DFT results

| Compound | Case | Theory | Remark | Total mercury spin population [electrons] | Total nitrogen spin population [electrons] | Total silicon spin population [electrons] |
|---|---|---|---|---|---|---|
| β-Si3N4 | mercury at the silicon position, +1 charge state, S = 3/2, symmetry close to C1 | HSE06 | the ground state is unsure | 0.13 | 2.87 | 0.00 |